DFT results

According to rev-vdW-DF2 on r2SCAN+rVV10 geometries, the reaction Si-O + H2O → Si-OH + H-O of one molecule with one Si-O bond in organosilica glass (SiCOH) with equimolar CH3 and Si (model composition Si22C22O33H66) (at one 1.62 Å bond picked for a low transition state, with the attacked Si bonded to 3 O and 1 C, and the leaving O to 2 Si at an angle of 152° to the bond) (remark: barely checked against measurements; the glass is a bond-switching model; probably about 0.2 eV too low, to judge by coupled cluster on molecules) has a TS energy (relative to the isolated molecule and bare glass) of 0.98 eV and a barrier to reaction from the molecule's energetically most favourable state beside the bond of 1.09 eV. At the r2SCAN meta-GGA level, oxygen hopping between interstitial positions in NbAl3 (I4/mmm, No. 139) (at the highest saddle for diffusion within the (001) plane, O next to 3 Al) shows a minimum O-Al distance of 1.76 Å, a shortest distance from O to any Al site of the undistorted host lattice of 1.44 Å and an O jump distance of 1.55 Å.